DFT results

DD-RSH-CAM run on zircon-type ScVO4 (I41/amd), Mg on Sc's site finished: transition level above valence band (+1/-1) = 1.83 eV, transition level below conduction band (+1/-1) = 3.80 eV
r2SCAN meta-GGA run on tetragonal Ba6Fe25S27 (P-4m2) finished: theoretical band gap = 0.18 eV